Simulation summary

Within HSE06 + one-dimensional multiphonon theory, a Mo interstitial defect in monoclinic HfO2 (net spin moment: 1 μB for charge +1, 0 μB for charge 0) (remark: the spin is unsure; other routes probably dominate; such values missed their lab check badly, and real capture can be far faster) is found to have a direct non-radiative multiphonon capture cross-section for electrons at 300 K, defect initially in charge state +1 of 1.9e-15 cm², a direct non-radiative multiphonon capture cross-section for electrons at 150 K, defect initially in charge state +1 of 2.3e-15 cm², a direct non-radiative multiphonon capture cross-section for electrons at 450 K, defect initially in charge state +1 of 2e-15 cm², an electron capture coefficient Cn at 300 K by direct multiphonon capture, initial charge state +1 of 1.8e-08 cm³/s and an apparent activation energy for thermally activated electron capture, from σn(T) near 300 K, capture at charge +1 of 0.00 eV.
A Ni interstitial defect in wurtzite GaN (P6_3mc, No. 186) (net spin moment: 1 μB for charge +1, 0 μB for charge 0) was studied in HISS + one-dimensional multiphonon theory with HSE06 coupling (remark: from an extrapolated curve; other routes probably dominate; such values missed their lab check badly, and real capture can be far faster), where its direct non-radiative multiphonon capture cross-section for electrons at 300 K, defect initially in charge state +1 equals 2.3e-15 cm².
The Au-C pair (Au_{Si}–C_{Si}) in diamond cubic Si (net spin moment: 0 μB for charge +1, 1 μB for charge 0) was studied in HSE06 + one-dimensional multiphonon theory (remark: such values missed their lab check badly, and real capture can be far faster), where its direct multiphonon-emission cross section for valence-band hole capture at 300 K, q = 0 equals 3e-15 cm², its direct multiphonon-emission cross section for valence-band hole capture at 150 K, q = 0 equals 1.4e-15 cm², its direct multiphonon-emission cross section for valence-band hole capture at 450 K, q = 0 equals 4.4e-15 cm², its direct multiphonon rate coefficient for hole capture at T = 300 K into the defect with initial charge q = 0 equals 4.7e-08 cm³/s and its thermal activation energy of σp near 300 K, hole capture by the defect in charge state 0 equals 0.03 eV.
A Zr vacancy defect in m-ZrO2 (net spin moment: 1 μB for charge -1, 0 μB for charge -2, metastable defect configuration for charge -1) was studied in r2SCAN + one-dimensional multiphonon theory with HSE06 coupling (remark: one charge is never the lowest (negative U); the host also self-traps holes; from an extrapolated curve; near or past the s-wave limit, so it only shows fast capture; such values missed their lab check badly, and real capture can be far faster), where its direct multiphonon-emission cross section for valence-band hole capture at 300 K, q = -2 equals 8.3e-14 cm².
An As-for-N substitution in beta-Si3N4 (P6_3/m, No. 176) (nitrogen site having 3 silicon neighbours, mean distance 1.74 Å, excess of spin-up over spin-down worth 0 μB at charge 0 and 1 μB at charge -1) was studied in HSE06 + one-dimensional multiphonon theory (remark: one charge is never the lowest (negative U); from an extrapolated curve; such values missed their lab check badly, and real capture can be far faster), where its direct non-radiative multiphonon capture cross-section for electrons at 300 K, defect initially in charge state 0 equals 6e-17 cm², its direct non-radiative multiphonon capture cross-section for electrons at 150 K, defect initially in charge state 0 equals 7e-18 cm², its direct non-radiative multiphonon capture cross-section for electrons at 450 K, defect initially in charge state 0 equals 2.2e-16 cm², its electron capture coefficient Cn at 300 K by direct multiphonon capture, initial charge state 0 equals 8.4e-10 cm³/s and its apparent activation energy for thermally activated electron capture, from σn(T) near 300 K, capture at charge 0 equals 0.09 eV.
Within DD-r2SCAN + one-dimensional multiphonon theory with HSE06 coupling, the vacancy-H pair (Vac_{Ga}–H_{i}) in InGaZnO4 (P2/m, No. 10) (ordered cations, spin moment of 1 μB in the -1 charge state and 0 μB in the -2 charge state) (remark: one charge is never the lowest (negative U); depends on where the coupling is taken; such values missed their lab check badly, and real capture can be far faster) is found to have a direct non-radiative multiphonon capture cross-section for electrons at 300 K, defect initially in charge state -1 of 1.4e-20 cm².
Within DD-r2SCAN + one-dimensional multiphonon theory with HSE06 coupling, Ir on a lattice site in diamond-cubic Ge (net spin moment: 0 μB for charge +1, 1 μB for charge 0) (remark: from an extrapolated curve; other routes probably dominate; such values missed their lab check badly, and real capture can be far faster) is found to have a direct multiphonon-emission cross section for valence-band hole capture at 300 K, q = 0 of 4.1e-16 cm².
Within r2SCAN + one-dimensional multiphonon theory with HSE06 coupling, an O vacancy defect in A-La2O3 (O site with 4 La ligands, mean bond length 2.39 Å, net spin moment 0 μB when the charge is +2 and 1 μB when it is +1, metastable geometry at charge +1) (remark: from an extrapolated curve; other routes probably dominate; such values missed their lab check badly, and real capture can be far faster) is found to have a direct non-radiative multiphonon capture cross-section for electrons at 300 K, defect initially in charge state +2 of 1.2e-16 cm².
Within HSE06 + one-dimensional multiphonon theory, a Br-for-O substitution in α-quartz SiO2 (P3_221, No. 154) (net spin moment: 1 μB for charge 0, 0 μB for charge -1) (remark: near or past the s-wave limit, so it only shows fast capture; such values missed their lab check badly, and real capture can be far faster) is found to have a direct non-radiative multiphonon capture cross-section for electrons at 300 K, defect initially in charge state 0 of 2.2e-13 cm², a direct non-radiative multiphonon capture cross-section for electrons at 150 K, defect initially in charge state 0 of 2.9e-13 cm², a direct non-radiative multiphonon capture cross-section for electrons at 450 K, defect initially in charge state 0 of 1.9e-13 cm², an electron capture coefficient Cn at 300 K by direct multiphonon capture, initial charge state 0 of 3.7e-06 cm³/s and an apparent activation energy for thermally activated electron capture, from σn(T) near 300 K, capture at charge 0 of -0.01 eV.
Interstitial C in wurtzite AlN (P63mc) (net spin 0 μB at charge +4 and 1 μB at charge +3) was studied in HSE06 + one-dimensional multiphonon theory (remark: one charge is never the lowest (negative U); the same atoms are lower as another defect; an unsure charge correction; the repulsion is overstated; such values missed their lab check badly, and real capture can be far faster), where its direct multiphonon-emission cross section for valence-band hole capture at 300 K, q = +3 equals 1.5e-23 cm², its direct multiphonon-emission cross section for valence-band hole capture at 450 K, q = +3 equals 1.6e-22 cm², its direct multiphonon rate coefficient for hole capture at T = 300 K into the defect with initial charge q = +3 equals 1.4e-16 cm³/s and its thermal activation energy of σp near 300 K, hole capture by the defect in charge state +3 equals 0.16 eV.
A Fe interstitial defect in 4H-SiC (net spin moment: 0 μB for charge +2, 1 μB for charge +1, metastable defect configuration for charge +1) was studied in HISS + one-dimensional multiphonon theory with HSE06 coupling (remark: a lower electronic state was found; from an extrapolated curve; other routes probably dominate; such values missed their lab check badly, and real capture can be far faster), where its direct non-radiative multiphonon capture cross-section for electrons at 300 K, defect initially in charge state +2 equals 4.5e-23 cm².
A C-for-O substitution in β-Ga2O3 (O site with 3 Ga ligands, mean bond length 1.91 Å, net spin moment 0 μB when the charge is +4 and 1 μB when it is +3, metastable geometry at charge +4) was studied in HISS + one-dimensional multiphonon theory with HSE06 coupling (remark: it has rearranged away from the named sites; one charge is never the lowest (negative U); an unsure charge correction; from an extrapolated curve; near or past the s-wave limit, so it only shows fast capture; such values missed their lab check badly, and real capture can be far faster), where its direct non-radiative multiphonon capture cross-section for electrons at 300 K, defect initially in charge state +4 equals 1.6e-14 cm².